{"compound": "hexagonal InRh₂Ba", "space_group": "P6₃/mmc", "method": "PBEsol", "bulk modulus [GPa]": 68}
{"compound": "trigonal AlBaLiF₆", "space_group": "P312", "system": "(11-20) surface plane, 5.1 Å thick film", "method": "SCAN+rVV10", "electron affinity [eV]": 1.33}
{"compound": "V8Ni7Rh", "space_group": "Imm2", "method": "PET-OMat-S (machine-learned potential)", "highest zone-centre vibration of the computed cell [cm⁻¹]": 308.8}
{"compound": "tetragonal Sr₂As", "space_group": "I4/mmm", "system": "(100) surface plane, 9.5 Å thick film", "method": "r²SCAN", "surface energy [J/m²]": 0.41}